| compound | space group | case | theory | r2SCAN+rVV10 work of adhesion Wad with Mg(0001) [J/m^2] |
|---|---|---|---|---|
| NaPd4Zn8 | I4/mmm | partner: Mg(0001), face: (1 1 0) | r2SCAN+rVV10 | 1.82 |